Computed values

When KCmSe2 (#166) is calculated with r²SCAN+rVV10, the me* is 0.83 m₀.

We ran r²SCAN+rVV10 on CaLaTe2 (#166) and found that its La 5d PDOS per atom integrated over occupied states is 2.2, its La 4f PDOS per atom integrated over occupied states is 0.2, its occupied La 4f band centre relative to EF is -2.45 eV, its Te 5s PDOS per atom integrated over occupied states is 1.7, its occupied Te 5s band centre relative to EF is -12.23 eV and its Te 5p PDOS per atom integrated over occupied states is 4.8.

We ran r²SCAN+rVV10 on Ac2PmSe6Tl3 (#12) and found that its enthalpy of formation is -1.62 eV/atom.

When Au4InLaMg2 (#166) is calculated with r²SCAN, the mean Bader atomic volume of lanthanum is 22.4 Å³, the mean Bader atomic volume of magnesium is 6.5 Å³, the mean Bader atomic volume of gold is 29.4 Å³ and the mean Bader atomic volume of indium is 18.4 Å³.